Formula, Space group, Functional, Wavelength (dip in reflectance) [nm], Reflectance (dip in reflectance) [%]
BiRe2O6 (bismuth rhenium oxide), C2/c, r²SCAN, 510, 17